Simulation summary

rhombohedral Ni$_9$ScLa$_2$ in R-3m, No. 166
functional: SevenNet-0 (machine-learned potential)
E$_{form}$: -0.33 eV/atom